{"formula": "Mg4PbP2As2", "sg": "P4/mmm", "case": "neutral P vacancy, 36-atom cell", "xc": "r2SCAN", "remark": "doubtful: the cells may differ in a second way, such as a distortion that only some of them made, so their differences needn't come from the stated change", "mean outward shift of the defect site's first shell of neighbours [Å]": -0.047, "largest shift of a host atom [Å]": 2.062}
{"formula": "Li2O", "sg": "R-3m", "case": "neutral Li-site vacancy, biaxial ε∥ = +1.6% on (111), 24 atoms/cell", "xc": "PBEsol", "mean outward shift of the defect site's first shell of neighbours [Å]": 0.091, "largest shift of a host atom [Å]": 0.211}